Calculations on HfNb$_3$S$_2$ (space group Pmma, no. 51) with r2SCAN+rVV10 yield a formation enthalpy of -0.95 eV per atom. With r2SCAN, we obtain for Zr$_2$N$_2$Po (space group P2$_1$/m, no. 11) (no spin) a formation enthalpy of -1.55 eV per atom.